We ran rev-vdW-DF2 on Si-terminated ZrSi2(021) with subsurface interstitial H (axis convention c < a < b, Γ_H = 1.6 nm⁻², preferred site between 2.58 and 5.16 Å deep) and found that its maximum host-atom displacement is 0.16 angstrom and its lattice distortion energy of the host is 0.17 eV.
When atomic F on the Co/Si-terminated CoSi2(110) surface (the most weakly bound atom of an adsorbed layer of 9.9 F atoms/nm² (8 per cell), with the others left on the surface, most stable site) is calculated with rev-vdW-DF2 (remark: the layer reconstructs the surface, and other reconstructions may be lower; metastable, as a structure with a displaced host atom lies lower), the maximal host-lattice displacement u_max produced jointly by all F atoms in the cell is 1.48 angstrom and the substrate distortion energy E_dist per cell from all fluorine atoms combined is 2.99 eV.
When interstitial F in the Pd(111) subsurface (most stable subsurface site at depths of 2.15 to 4.3 Å, 1.7 F per nm²) is calculated with rev-vdW-DF2 (remark: a host atom moved far off its site), the maximum host-atom displacement is 1.46 angstrom and the lattice distortion energy of the host is 2.32 eV.
When subsurface interstitial F under the stepped Rh(211) surface (the most weakly bound atom of an adsorbed layer of 5.6 F atoms/nm² (4 per cell), with the others left on the surface, most stable site 2.15 to 4.3 Å deep) is calculated with rev-vdW-DF2, the maximal host-lattice displacement u_max produced jointly by all F atoms in the cell is 0.71 angstrom and the substrate distortion energy E_dist per cell from all fluorine atoms combined is 2.91 eV.
When the C adatom on the mixed Ni/Si-terminated NiSi(010) surface (axes b < a < c, 1.7 C atoms/nm², most stable site) is calculated with rev-vdW-DF2, the maximum host-atom displacement is 0.23 angstrom and the lattice distortion energy of the host is 0.17 eV.
When F adsorbed on Cu(100) (fluorine in the energetically favored site, area density 1.7 nm⁻²) is calculated with rev-vdW-DF2 (remark: has an imaginary mode, so a lower structure may lie near), the maximum host-atom displacement is 0.12 angstrom and the lattice distortion energy of the host is 0.07 eV.
When subsurface interstitial N under the W(100) surface (1.2 N atoms/nm², most stable site 2.15 to 4.3 Å deep) is calculated with rev-vdW-DF2, the maximum host-atom displacement is 0.34 angstrom and the lattice distortion energy of the host is 1.60 eV.
We ran rev-vdW-DF2 on Si-terminated TaSi2(10-12) with S at the transition state for inward diffusion (1.0 S/nm², most stable surface site ↔ most stable subsurface site within the top 2.15 Å) and found that its maximum host-atom displacement is 1.48 angstrom and its lattice distortion energy of the host is 5.15 eV.